First-principles data

formula, case, method, remark, "ΔE_seg for the most stable segregation site, bulk Mo substitutional reference (negative = attractive) [eV]"
sigma-9 (114)[1-10] symmetric tilt grain boundary in bcc Mo containing In, 0.84 nm² per solute atom, RPBE, the same calculation in r2SCAN missed its lab check, -1.44